Q: What does r2SCAN+rVV10 give for one Ar atom in sp²-hybridized amorphous BN (lowest-energy interstitial site of one cell, centre 2.79 Å from the nearest pristine host atom, shortest contact with the host Ar···N 2.97 Å, static configuration) (remark: the glass is a bond-switching model)?
A: The Bader charge of Ar is -0.02 e, the largest displacement of an atom of the glass is 0.18 Å and the strain energy of the glass is 0.06 eV.